Calculated properties

[r2SCAN with HSE06 band edges] cubic zinc monosulfide, Ir-for-Zn substitution, optimal growth conditions for doping, Ir at 0 eV and Zn at -1.12 eV on a chemical-potential scale where the pure elements are 0 (remark: an unsure finite-size correction; not checked against measurements): charge-state +3 formation energy (E_F at the VB maximum) = 1.02 eV
[r2SCAN+rVV10 with HSE06 band edges] rock-salt lead monoselenide (Fm-3m, cubic), N interstitial defect, growth conditions chosen to minimise the dopant's formation energy, N chemical potential -1.03 eV referenced to the element (remark: a lower state may be missing; not checked against measurements): charge-state -1 formation energy (E_F at the VB maximum) = 4.19 eV, charge-state -2 formation energy (E_F at the VB maximum) = 5.88 eV, charge-state -3 formation energy (E_F at the VB maximum) = 6.00 eV, formation energy for E_F in the middle of the band gap = 3.83 eV
[r2SCAN+rVV10 with HSE06 band edges] AlSb (F-43m), Nb on Al's site, in the growth that favours it most, with chemical potentials relative to the elements of -0.81 eV for Nb and -0.37 eV for Al (remark: not checked against measurements): charge-state +1 formation energy (E_F at the VB maximum) = 2.41 eV, charge-state 0 formation energy (E_F at the VB maximum) = 2.65 eV, charge-state -1 formation energy (E_F at the VB maximum) = 4.07 eV, charge-state -2 formation energy (E_F at the VB maximum) = 5.76 eV, formation energy for E_F in the middle of the band gap = 2.65 eV
[r2SCAN with HSE06 band edges] YAl3N4 (Cm, monoclinic), Pd-for-Y substitution, ordered alloy, under the most favorable growth conditions for the defect, Δμ_Pd = -0.22 eV and Δμ_Y = -2.89 eV relative to the elemental phases (remark: the host itself is unstable; the chemical potentials are unsure; not checked against measurements): charge-state +2 formation energy (E_F at the VB maximum) = 0.79 eV, charge-state +1 formation energy (E_F at the VB maximum) = 1.39 eV, charge-state 0 formation energy (E_F at the VB maximum) = 2.82 eV, charge-state -1 formation energy (E_F at the VB maximum) = 4.88 eV, charge-state -2 formation energy (E_F at the VB maximum) = 7.85 eV, formation energy for E_F in the middle of the band gap = 2.82 eV